First-principles data

Cl interstitial in amorphous InGaZnO₄ (cooling rate 270 K/ps), Fermi energy at E_C, chemical potential set by ½Cl₂; DFT (r2SCAN) (remark: a learned potential made the glass; not checked against measurements); formation energy standard deviation among defect sites, charge -1: 0.46 eV
hydrogen interstitial (H_i) in amorphous In-Zn oxide with In:Zn = 1:5, Fermi energy at E_C, chemical potential set by ½H₂; DD-PBE0 (remark: a learned potential made the glass; not checked against measurements); formation energy standard deviation among defect sites, charge +1: 0.20 eV; standard deviation σ of the site-resolved formation energies at charge -1 (hydridic H only at charge -1): 0.37 eV
H interstitial in 2:2:1 (In:Ga:Zn) amorphous In-Ga-Zn oxide, Fermi energy at E_C, chemical potential set by ½H₂; DFT (r2SCAN) (remark: a learned potential made the glass; not checked against measurements); formation energy standard deviation among defect sites, charge +1: 0.23 eV; standard deviation σ of the site-resolved formation energies at charge -1 (hydridic H only at charge -1): 0.40 eV